DFT results

- [YF3(H2O)4](aq), capped octahedral, singlet: ωB97M-V/SMD//B3LYP-D4 with no outer waters lowest Wiberg bond order from Y to F 0.54, highest Wiberg bond order from Y to F 0.56, lowest Wiberg bond order from Y to water 0.25, highest Wiberg bond order from Y to water 0.27